First-principles data

Q: What does LDA give for neutral Nb on the Mo site (Nb(Mo)) in cubic Nb2VMo (Fm-3m, No. 225) (32-atom cell, chemical potentials of the pure elements) (remark: doubtful: it includes the strain energy of another functional's geometry)?
A: The formation energy E_f is 0.26 eV.

Q: What does vdW-DF-cx give for a neutral missing Ge atom (V(Ge)) (next to 3 Si and 1 Sn) in monoclinic ordered Sn0.2Ge0.6Si0.2 (Cm, No. 8) (30-atom cell, chemical potentials of the pure elements) (remark: doubtful: it includes the strain energy of another functional's geometry)?
A: The formation energy E_f is 0.86 eV.

Task: estimate the GGA-PBEsol result for a neutral missing Zr atom (V(Zr)) (site 3 of 3) in orthorhombic Zr5TiZn6 (Cmmm, No. 65) (36-atom cell, chemical potentials of the pure elements).
Answer: formation energy E_f 2.05 eV

Q: What does TM give for a neutral missing Ge atom (V(Ge)) in hexagonal Mo5Ge3C (P63/mcm, No. 193) (36-atom cell, chemical potentials of the pure elements) (remark: doubtful: it includes the strain energy of another functional's geometry)?
A: The formation energy E_f is 2.97 eV.

Task: estimate the HSE result for neutral Zr on the Cu site (Zr(Cu)) in tetragonal HfZrCu2Sn4 (P4mm, No. 99) (32-atom cell, chemical potentials of the pure elements) (remark: doubtful: it includes the strain energy of another functional's geometry).
Answer: formation energy E_f 0.84 eV

Task: estimate the r2SCAN+rVV10 result for a neutral missing Al atom (V(Al)) (site 1 of 5) in rhombohedral Ga2Al5P4As3 (R3m, No. 160) (42-atom cell, chemical potentials of the pure elements).
Answer: formation energy E_f 5.44 eV

Q: What does GGA-PBEsol give for a neutral missing As atom (V(As)) (site 2 of 3) in monoclinic Ga7As3Sb4 (Cm, No. 8) (42-atom cell, chemical potentials of the pure elements) (remark: doubtful: a label or description may not fit the structure that was computed)?
A: The formation energy E_f is 2.38 eV.

Q: What does LDA give for a neutral missing O atom (V(O)) (site 4 of 5) in monoclinic La2BiO5 (C2, No. 5) (32-atom cell, chemical potentials of the pure elements) (remark: doubtful: it includes the strain energy of another functional's geometry)?
A: The formation energy E_f is 0.97 eV.

Task: estimate the GGA-PBEsol result for a neutral missing Mo atom (V(Mo)) in monoclinic Ti6Mo2SiC3 (C2, No. 5) (24-atom cell, chemical potentials of the pure elements).
Answer: formation energy E_f 0.28 eV

Task: estimate the GGA-PBEsol result for a neutral W-on-Mo antisite in Nb2W3Mo2 (R-3m) (28-atom cell, from the pure elements).
Answer: formation energy E_f 0.09 eV

Q: What does PET-OMat-S (machine-learned potential) give for a neutral missing Ca atom (V(Ca)) (site 1 of 2) in monoclinic Ca2GeS4 (P21, No. 4) (28-atom cell, chemical potentials of the pure elements)?
A: The formation energy E_f is 5.35 eV.

Q: What does HSE give for a neutral missing Hf atom (V(Hf)) in tetragonal Hf4NiSi (I422, No. 97) (24-atom cell, chemical potentials of the pure elements) (remark: doubtful: it includes the strain energy of another functional's geometry)?
A: The formation energy E_f is 3.25 eV.

Task: estimate the r²SCAN result for a neutral missing S atom (V(S)) in orthorhombic KCNS (32-atom cell, chemical potentials of the pure elements).
Answer: formation energy E_f 1.41 eV

Task: estimate the PET-OMat-S (machine-learned potential) result for neutral Ni on the Au site (Ni(Au)) in cubic ScNi4Au (F-43m, No. 216) (24-atom cell, chemical potentials of the pure elements).
Answer: formation energy E_f 0.92 eV

Q: What does N12 give for a neutral missing Au atom (V(Au)) (next to 6 Au, 2 La and 4 Zn) in monoclinic LaAu7Zn5 (C2, No. 5) (26-atom cell, chemical potentials of the pure elements) (remark: doubtful: it includes the strain energy of another functional's geometry)?
A: The formation energy E_f is 1.09 eV.

Q: What does GGA-PBEsol give for neutral In on the Pd site (In(Pd)) in tetragonal Zr2PtPdCu2In2 (P-4m2, No. 115) (32-atom cell, chemical potentials of the pure elements)?
A: The formation energy E_f is 1.96 eV.

Task: estimate the r2SCAN+rVV10 result for a neutral missing K atom (V(K)) (4-fold site) in tetragonal K3NiO2 (P41212, No. 92) (24-atom cell, chemical potentials of the pure elements) (remark: doubtful: it includes the strain energy of another functional's geometry).
Answer: formation energy E_f 1.04 eV

Task: estimate the GGA-PBEsol result for a neutral C vacancy in Si3C (Cmcm) (32-atom cell, C-rich).
Answer: formation energy E_f 0.18 eV

Q: What does r²SCAN give for neutral Sc on the Au site (Sc(Au)) in tetragonal ScNi2Au (P4/mmm, No. 123) (32-atom cell, chemical potentials of the pure elements)?
A: The formation energy E_f is 1.11 eV.

Task: estimate the HSE result for a neutral In vacancy (site 2 of 2) in Sc5In2GaN8 (Cm) (32-atom cell, from the pure elements) (remark: doubtful: it includes the strain energy of another functional's geometry).
Answer: formation energy E_f 6.59 eV

Q: What does r²SCAN give for a neutral missing Rb atom (V(Rb)) in monoclinic Rb2AgCl7 (C2/m, No. 12) (40-atom cell, chemical potentials of the pure elements)?
A: The formation energy E_f is 5.77 eV.

Task: estimate the MACE-MPA-0 (machine-learned potential) result for neutral Ca on the Ba site (Ca(Ba)) in tetragonal BaCaGa (P4/nmm, No. 129) (24-atom cell, chemical potentials of the pure elements).
Answer: formation energy E_f 0.21 eV

Task: estimate the GGA-PBEsol result for a neutral missing Pd atom (V(Pd)) (11-fold site) in tetragonal Pd5SnSe (P4/mmm, No. 123) (28-atom cell, chemical potentials of the pure elements).
Answer: formation energy E_f 0.48 eV

Q: What does PET-OMat-S (machine-learned potential) give for neutral Al on the In site (Al(In)) (next to 4 Sb) in triclinic In3Al3P2Sb4 (P1, No. 1) (24-atom cell, chemical potentials of the pure elements)?
A: The formation energy E_f is -0.34 eV.

Q: What does GGA-PBEsol give for a neutral As vacancy (site 2 of 4) in GaAl3As4 (R3m) (under -2% of biaxial strain in the (0001) plane ({111} on the underlying cubic axes), 32-atom cell, from the pure elements)?
A: The formation energy E_f is 3.49 eV.

Q: What does r²SCAN give for neutral Al on the Cu site (Al(Cu)) in cubic RuCu3Al8 (Pm-3m, No. 221) (24-atom cell, chemical potentials of the pure elements)?
A: The formation energy E_f is 0.91 eV.

Task: estimate the MACE-MPA-0 (machine-learned potential) result for a neutral missing Ta atom (V(Ta)) (next to 12 Fe, 3 Ga and 1 Nb) in trigonal Ta2NbFe8Ga (P3m1, No. 156) (36-atom cell, chemical potentials of the pure elements).
Answer: formation energy E_f 3.18 eV

Task: estimate the r²SCAN result for a neutral missing Co atom (V(Co)) in orthorhombic CuCoNiO4 (Imma, No. 74) (28-atom cell, chemical potentials of the pure elements) (remark: doubtful: the reference from which the result counts may be unsound).
Answer: formation energy E_f 4.53 eV

Task: estimate the r2SCAN+SOC result for neutral Ga on the Zr site (Ga(Zr)) in hexagonal Zr2Pt2GaAl (P-6m2, No. 187) (36-atom cell, chemical potentials of the pure elements) (remark: doubtful: it includes the strain energy of another functional's geometry).
Answer: formation energy E_f 1.55 eV

Q: What does BEEF-vdW give for a neutral missing Cu atom (V(Cu)) (site 1 of 3) in tetragonal Ba2Cu4SnSb3 (P-4m2, No. 115) (30-atom cell, chemical potentials of the pure elements) (remark: doubtful: it includes the strain energy of another functional's geometry)?
A: The formation energy E_f is 0.27 eV.

Task: estimate the r²SCAN result for a neutral He interstitial (He(i)) in trigonal CaPb2Te3 (P-3m1, No. 164) (24-atom cell, chemical potentials of the pure elements).
Answer: formation energy E_f 0.75 eV

Task: estimate the r2SCAN+D3(BJ) result for a neutral missing N atom (V(N)) (site 1 of 2) in trigonal Al2NP (P3m1, No. 156) (32-atom cell, chemical potentials of the pure elements).
Answer: formation energy E_f 5.04 eV